Simulation summary

1. P42/nmc tetragonal Hf0.5Zr0.5O2 containing 9.38% scandium and 9.38% phosphorus on the metal sites, stress-free, Hf13Zr13Sc3P3O64 SQS supercell, one configuration: r²SCAN+rVV10 (remark: the tetragonal cell is distorted, and is tetragonal only on average; the cell is held, and may deform if free) mean Born effective charge of Sc 4.04 e, mean Born effective charge of Hf 5.23 e, mean Born effective charge of Zr 5.33 e, mean Born effective charge of P 4.07 e, mean Born effective charge of O -2.52 e